[RPBE//rev-vdW-DF2] the reaction Mo((CH3)3CN)2(N(CH3)2)2* + O* → Mo((CH3)3CN)2(CH3NCH2)(N(CH3)2)* + OH* on Mo(321) precovered with 7.8 O per nm², 1.67 nm² cell (remark: the layer rearranges into a higher form than its reference, and a lower one may exist; the clean surface's cell may differ in width; the clean surface's value is doubtful): change in transition-state energy from the clean surface, with both energies relative to the gas = 3.15 eV
[optB88-vdW//rev-vdW-DF2] reaction Rh(acac)(cod)* → Rh(CH3C(O)CHC(CH2)O)(cod)* + H* on Rh(211) precovered with 7.9 NH per nm², 1.78 nm² cell, acac: acetylacetonate, cod: 1,5-cyclooctadiene (remark: the same calculation in rev-vdW-DF2 missed its lab check on clean surfaces' barriers; the clean surface was searched harder than the layer; it binds differently on the clean surface): change in transition-state energy from the clean surface, with both energies relative to the gas = 2.52 eV
[rev-vdW-DF2] the reaction SiH3CH3* → SiH2CH3* + H* on Si-terminated tetragonal MoSi2(112) precovered with 4.0 PF3 per nm², 1.24 nm² cell (remark: this method missed its lab check on clean surfaces' barriers; the layer has a lower arrangement that the search missed; the surface itself rearranges; counts from the reactant's rearranged layer; the top may be too high, as its layer is in a higher form than the reactant's; the search may have missed a lower arrangement of the layer; only an estimate, as no saddle converged; it binds differently on the clean surface): change in transition-state energy from the clean surface, with both energies relative to the gas = 0.39 eV
[RPBE//rev-vdW-DF2] reaction H₂O* → OH* + H* on Ir(111) precovered with 1.9 hfac per nm², 1.61 nm² cell, hfac: hexafluoroacetylacetonate (remark: the layer rearranges into a higher form than its reference, and a lower one may exist; the clean surface's cell may differ in width): change in transition-state energy from the clean surface, with both energies relative to the gas = 0.36 eV
[RPBE//rev-vdW-DF2] H₂(ads) → 2 H(ads) on Si-terminated Mo₃Si(110), Cl precoverage 8.9 nm⁻², 1.35 nm² cell (remark: the saddle has no imaginary mode on a rigid slab; the saddle is mainly another motion than the bond's breaking; it binds differently on the clean surface): change in transition-state energy from the clean surface, with both energies relative to the gas = 0.66 eV
[rev-vdW-DF2] dissociation of adsorbed SiHCl₃ into SiHCl₂* and Cl* on the Ni/Si-terminated (111) surface of NiSi at an EtCp precoverage of 1.9 nm⁻², 1.54 nm² cell (remark: this method missed its lab check on clean surfaces' barriers; the layer rearranges into a higher form than its reference, and a lower one may exist; the clean surface was searched harder than the layer; the clean surface's cell may differ in width): change in transition-state energy from the clean surface, with both energies relative to the gas = 0.28 eV
[r²SCAN+rVV10//rev-vdW-DF2] AlH(CH₃)₂* → Al(CH₃)₂* + H* on Al/Ni-terminated NiAl(110) with 2.4 acac per nm², 1.64 nm² cell, acac: acetylacetonate (remark: the same calculation in rev-vdW-DF2 missed its lab check on clean surfaces' barriers; the clean surface's cell may differ in width): change in transition-state energy from the clean surface, with both energies relative to the gas = 0.17 eV
[RPBE//rev-vdW-DF2] reaction Si₃H₈* → SiH₃SiHSiH₃* + H* on Si-terminated MnP-type RhSi(011) (axes b < a < c) precovered with 8.8 Cl per nm², 1.58 nm² cell (remark: the barrier may be far too high, as the path may not begin at the reactant's lowest pose; the layer rearranges into a higher form than its reference, and a lower one may exist; the barrier may be too low, as DFT didn't follow the whole path; the clean surface was searched harder than the layer): change in transition-state energy from the clean surface, with both energies relative to the gas = 1.41 eV
[optB88-vdW//rev-vdW-DF2] Langmuir–Hinshelwood step RuCl₄* + Zn* → RuCl₃* + ZnCl* on the (0001) surface of Ru precovered with 15.7 Zn per nm², 1.02 nm² cell (remark: the same calculation in rev-vdW-DF2 missed its lab check on clean surfaces' barriers; the path's real top is probably higher; the clean surface's value is doubtful; the barrier may be too low, as DFT didn't follow the whole path; only an estimate, as no saddle converged): change in transition-state energy from the clean surface, with both energies relative to the gas = 2.79 eV
[optB88-vdW//rev-vdW-DF2] surface reaction AlH(CH₃)₂* → Al(CH₃)₂* + H* over Al₃Sc(111) (Al/Sc termination) at a Me-amd coverage of 2.5 per nm², 2.03 nm² cell, Me-amd: N,N'-dimethylacetamidinate (remark: the same calculation in rev-vdW-DF2 missed its lab check on clean surfaces' barriers; the clean surface was searched harder than the layer; the clean surface's cell may differ in width): change in transition-state energy from the clean surface, with both energies relative to the gas = -0.02 eV
[optB88-vdW//rev-vdW-DF2] reaction Ru(dmbd)* → Ru(CH3C(CH)C(CH2)CH3)* + H* on Ru/Si-terminated CsCl-type RuSi(110) precovered with 14.4 Si per nm², 0.97 nm² cell, dmbd: 2,3-dimethylbutadiene (remark: the same calculation in rev-vdW-DF2 missed its lab check on clean surfaces' barriers; the barrier may be too high, as the path starts above the reactants' lowest state; the surface itself rearranges; the layer rearranges into a higher form than its reference, and a lower one may exist; the barrier may be too low, as DFT didn't follow the whole path; it binds differently on the clean surface): change in transition-state energy from the clean surface, with both energies relative to the gas = -0.39 eV
[rev-vdW-DF2] the reaction Co(acac)2* → Co(CH3C(O)CHC(CH2)O)(acac)* + H* on Si-terminated CoSi2(111) precovered with 4.7 I per nm², 1.49 nm² cell, acac: acetylacetonate (remark: this method missed its lab check on clean surfaces' barriers; the layer rearranges into a higher form than its reference, and a lower one may exist; it binds differently on the clean surface): change in transition-state energy from the clean surface, with both energies relative to the gas = 1.24 eV